DFT results

Q: What does PBEsol give for titanium on the scandium site in CrB-type scandium monosilicide [Cmcm] (1 in 14)?
A: The density of states within about 0.4 eV of the Fermi energy is 0.531 states/eV per atom.

Q: What does PBEsol give for LaRhSn$_{5}$ [P4/mmm]?
A: The density of states within about 0.4 eV of the Fermi energy is 0.486 states/eV per atom.

Task: estimate the PBEsol result for Ga substituting for Fe (next to 9 Fe and 3 Mn) in MnFe2Co2 [P3m1] (6.25% Ga) (remark: doubtful).
Answer: density of states within about 0.4 eV of the Fermi energy 1.327 states/eV per atom, spin polarisation near the Fermi level 0.75 %, net μ$_{spin}$ per cell 24.63 μ_B and maximum spin magnetic moment on a single atom 1.893 μ_B

Task: estimate the HSEsol result for Ru$_{4}$Au$_{5}$ [I4/mmm].
Answer: density of states within about 0.4 eV of the Fermi energy 0.731 states/eV per atom

Q: What does r²SCAN give for Sr substituting for La in MgLaCu2Al [I-4m2] (1 in 5)?
A: The density of states within about 0.4 eV of the Fermi energy is 0.673 states/eV per atom.

Task: estimate the HSE06 result for La$_{6}$GeAs$_{3}$S$_{2}$ [P$\bar{1}$].
Answer: density of states within about 0.4 eV of the Fermi energy 0.205 states/eV per atom

Q: What does HSE06 give for a neutral Ru vacancy in Ru2BiO6 [P-31m] (27-atom cell)?
A: The density of states within about 0.4 eV of the Fermi energy is 0.342 states/eV per atom.

Q: What does optB88-vdW give for a Sc_Mo center (site 2 of 2) in orthorhombic WTiMo2S8 [Pmm2, #25] (1/4 substitution)?
A: The density of states within about 0.4 eV of the Fermi energy is 0.291 states/eV per atom.

Task: estimate the HSE06 result for cobalt on the iridium site in ZrIrRhIn [I$\bar{4}$m2] (1 in 8).
Answer: density of states within about 0.4 eV of the Fermi energy 0.208 states/eV per atom

Task: estimate the r²SCAN result for O substituting for N (site 2 of 2) in Zr4InN3 [P63/mmc] (1 in 18).
Answer: density of states within about 0.4 eV of the Fermi energy 0.309 states/eV per atom

Q: What does HSEsol give for boron on the carbon site in Mn$_{2}$FeGaC [P2/m] (1 in 6)?
A: The density of states within about 0.4 eV of the Fermi energy is 0.248 states/eV per atom, the spin polarisation near the Fermi level is -18.42 %, the net μ$_{spin}$ per cell is 54.59 μ_B and the maximum spin magnetic moment on a single atom is 3.413 μ_B.

Task: estimate the r²SCAN result for Sc$_{4}$P$_{2}$SeS [C2/c].
Answer: density of states within about 0.4 eV of the Fermi energy 0.367 states/eV per atom and formation energy referenced to the Pmmn phases of Sc$_{2}$PSe and Sc$_{2}$PS 2.991 meV/atom